Computed values

Neutral v_{Ag} in Ba4PtAg2 (space group P-1) (calculated in a cell of 35 atoms) was studied in r2SCAN, where its maximum change in position of a host atom equals 0.182 Å. A neutral H interstitial in Rb2O (space group R-3m) (24-atom cell) was studied in PBEsol, where its maximum change in position of a host atom equals 0.534 Å. Within r2SCAN, a neutral F interstitial in WTi3O8 (space group Pmm2) (24-atom cell) is found to have a maximum change in position of a host atom of 0.579 Å. Neutral O_{i} in HfTi2SnS8 (space group P3m1) (calculated in a cell of 36 atoms) was studied in rVV10, where its maximum change in position of a host atom equals 0.414 Å. Neutral C_{i} in Ni9Ga2As (space group P4/mmm) (calculated in a cell of 48 atoms) was studied in PBEsol, where its maximum change in position of a host atom equals 0.112 Å. Neutral H_{i} in GaB4P5 (space group R3m) (calculated in a cell of 30 atoms) was studied in r2SCAN, where its maximum change in position of a host atom equals 0.226 Å. Within r2SCAN, a neutral O interstitial in AlB2-type HfB2 (space group P6/mmm) (24-atom cell) is found to have a maximum change in position of a host atom of 0.180 Å. Neutral N_{i} in NiSbAs (space group Pmn21) (calculated in a cell of 24 atoms) was studied in r2SCAN, where its maximum change in position of a host atom equals 0.495 Å. Neutral Rh_{i} in hcp Rh (space group P63/mmc) (calculated in a cell of 36 atoms) was studied in PBEsol, where its maximum change in position of a host atom equals 1.077 Å. Within PBEsol, neutral N_{i} in MoMnIr2 (space group P4/mmm) (calculated in a cell of 32 atoms) is found to have a maximum change in position of a host atom of 0.166 Å. Within r2SCAN, a neutral O interstitial in Ta4Rh3 (space group P6/mmm) (28-atom cell) is found to have a maximum change in position of a host atom of 0.194 Å. Within r2SCAN, neutral Se_{i} in Y8As3Te4Se (space group R-3m) (calculated in a cell of 32 atoms) is found to have a maximum change in position of a host atom of 0.490 Å. Within HSE06, a neutral Xe interstitial in Rb2KYF6 (space group P21/c) (40-atom cell) is found to have a maximum change in position of a host atom of 2.093 Å. Neutral H_{i} in YInSe3 (space group P3m1) (calculated in a cell of 35 atoms) was studied in r2SCAN+D3(BJ), where its maximum change in position of a host atom equals 2.455 Å. Within r2SCAN+rVV10, a neutral Cu interstitial in Ge3BiGaTe6 (space group Cm) (33-atom cell) is found to have a maximum change in position of a host atom of 0.101 Å. Within r2SCAN, neutral v_{Pd} in PdAu2Zn2 (space group R-3m) (calculated in a cell of 35 atoms) is found to have a maximum change in position of a host atom of 0.090 Å. A neutral H interstitial in CaInAlS4 (space group Cmcm) (28-atom cell) was studied in r2SCAN, where its maximum change in position of a host atom equals 0.746 Å. Neutral H_{i} in Ti3TaC2N2 (space group R-3m) (calculated in a cell of 32 atoms) was studied in r2SCAN, where its maximum change in position of a host atom equals 0.110 Å. Within PBEsol, neutral v_{Si} (next to 1 Ge and 3 Si) in ordered Sn0.6Ge0.1Si0.3 (space group P1) (calculated in a cell of 30 atoms) is found to have a maximum change in position of a host atom of 1.965 Å. Within r2SCAN, a neutral H interstitial in BaPd2Al5 (space group Immm) (32-atom cell) is found to have a maximum change in position of a host atom of 0.301 Å. A neutral F interstitial in Rb2CaZnF6 (space group Fm-3m) (40-atom cell) was studied in HSE06, where its maximum change in position of a host atom equals 0.651 Å. A neutral Cu interstitial in MnCr2GeS6 (space group R3) (30-atom cell) was studied in r2SCAN, where its maximum change in position of a host atom equals 0.280 Å. Neutral La_{i} in Mg2LaZn4 (space group I4/mmm) (calculated in a cell of 28 atoms) was studied in r2SCAN, where its maximum change in position of a host atom equals 0.866 Å. Within r2SCAN, neutral Ne_{i} in Au8In3 (space group C2/m) (calculated in a cell of 33 atoms) is found to have a maximum change in position of a host atom of 0.699 Å. A neutral Ga interstitial in Ga3AlSb4 (space group P-4m2) (32-atom cell) was studied in r2SCAN, where its maximum change in position of a host atom equals 0.110 Å. Within r2SCAN, neutral v_{N} in Zr2TiMo3N6 (space group P312) (calculated in a cell of 36 atoms) (remark: doubtful: the cells may differ in a second way, such as a distortion that only some of them made, so their differences needn't come from the stated change) is found to have a maximum change in position of a host atom of 0.190 Å. Neutral C_{i} in AcCN2F (space group P21/m) (calculated in a cell of 40 atoms) was studied in HSE06, where its maximum change in position of a host atom equals 0.807 Å. Within r2SCAN, neutral F_{i} in ordered Ge1.5Si1.5N4 (space group P-6) (calculated in a cell of 28 atoms) (remark: doubtful: a missing or small moment may come from starting with too little spin, or none) is found to have a maximum change in position of a host atom of 0.400 Å. Within r2SCAN, neutral Fr_{i} in FrSnBr3 (space group Pm-3m) (calculated in a cell of 35 atoms) is found to have a maximum change in position of a host atom of 1.059 Å. Neutral Cu_{i} in Cu3TeS3F (space group R3m) (calculated in a cell of 32 atoms) was studied in PBEsol, where its maximum change in position of a host atom equals 1.993 Å. Within r2SCAN, a neutral C interstitial in Zr4NiGe (space group I422) (24-atom cell) is found to have a maximum change in position of a host atom of 0.417 Å. Neutral Si_{i} in WTi2SiC4 (space group Pm) (calculated in a cell of 32 atoms) was studied in r2SCAN, where its maximum change in position of a host atom equals 1.762 Å.